DFT results

| crystal | symmetry | system | method | remark | result |
|---|---|---|---|---|---|
| Co6 Si2 Sn4 Zr1 | P6̄m2 | - | DFT (PBEsol) | - | average DOS within approximately ±0.4 eV of the Fermi level 0.855 states/eV per atom |
| Co4 Cr3 Fe1 | I4/mmm | -3% equibiaxial strain in (001) | DFT (PBEsol) | doubtful | average DOS within approximately ±0.4 eV of the Fermi level 1.134 states/eV per atom; highest spin moment of any atom 1.009 μ_B; E_strain 23.33 meV/atom; average in-plane stress (σxx + σyy)/2 (tensile > 0) -12.04 GPa |
| LiScPdGe | P-43m | - | DFT (PBEsol) | - | average DOS within approximately ±0.4 eV of the Fermi level 0.460 states/eV per atom |
| PdPt3Si4 | Cm | - | rMS-RPBEl | - | average DOS within approximately ±0.4 eV of the Fermi level 0.247 states/eV per atom |
| In3 O2 Y9 | P3̄m1 | - | SOGGA11 | - | average DOS within approximately ±0.4 eV of the Fermi level 0.800 states/eV per atom |
| Au2 Bi1 In3 Pd10 | Pmmm | - | DFT (PBEsol) | - | average DOS within approximately ±0.4 eV of the Fermi level 0.337 states/eV per atom |
| Al1 Pu3 | P4mm | +2.4% equibiaxial strain in (001) | GAM | - | average DOS within approximately ±0.4 eV of the Fermi level 2.509 states/eV per atom; highest spin moment of any atom 4.933 μ_B |
| Co6 Nb1 Ni5 | Cmmm | - | DFT (PBEsol) | - | average DOS within approximately ±0.4 eV of the Fermi level 1.487 states/eV per atom; spin polarisation in the vicinity of the Fermi level -59.42 %; highest spin moment of any atom 1.466 μ_B |
| Se8 Sn1 Ta2 V1 | P3m1 | - | DFT-LDA | - | average DOS within approximately ±0.4 eV of the Fermi level 0.534 states/eV per atom; spin polarisation in the vicinity of the Fermi level 24.34 %; highest spin moment of any atom 1.113 μ_B |
| Ir1 Mo1 Ru5 W1 | Amm2 | - | DFT (r2SCAN) | - | average DOS within approximately ±0.4 eV of the Fermi level 0.817 states/eV per atom |
| As1 Ba2 Bi1 Cu2 | P6̄m2 | P6̄m2 ordering, 0% unlike pairs | DFT (PBEsol) | - | average DOS within approximately ±0.4 eV of the Fermi level 0.296 states/eV per atom |
| ordered Sc₃As₂Te₀.₅S₀.₅ | C2/m | under uniaxial strain of -1% in the [001] direction | HSEsol | - | average DOS within approximately ±0.4 eV of the Fermi level 0.280 states/eV per atom |
| Ba1 Bi1 O6 Pt1 | P3̄1c | - | TM | doubtful: the average over energy may be far from the value at the Fermi level itself, and can even change the other way | average DOS within approximately ±0.4 eV of the Fermi level 0.640 states/eV per atom |
| AgGaSe2 | Pmn21 | - | DFT (r2SCAN) | - | average DOS within approximately ±0.4 eV of the Fermi level 0.056 states/eV per atom; total-energy difference E − E(ordered I4̄2d) 88.75 meV/atom |
| parkerite-type Pd₃Bi₂Se₂ | - | under uniaxial strain of +0.75% in the [001] direction | vdW-DF | - | average DOS within approximately ±0.4 eV of the Fermi level 0.384 states/eV per atom; E_strain 0.212 meV/atom; uniaxial stress (tension positive) 0.364 GPa |
| Pd1 Sb2 U1 | P4/nmm | +2% equibiaxial strain in (001) | DFT (PBEsol) | - | average DOS within approximately ±0.4 eV of the Fermi level 1.821 states/eV per atom; highest spin moment of any atom 1.851 μ_B; E_strain 7.840 meV/atom; average in-plane stress (σxx + σyy)/2 (tensile > 0) 2.734 GPa |